Task: estimate the HSE06 hybrid DFT result for V_Si near the interface of a pseudomorphic Si0.5Ge0.5 epilayer on Si(001) (4.8 Å into the Si from interface 1, at a site bonded to 4 Si) (remark: one site in one model; shallow levels aren't counted).
Answer: q(EF = E_VBM), Si0.5Ge0.5 0.00 e and equilibrium charge state with EF at the conduction band edge of Si0.5Ge0.5 -2 e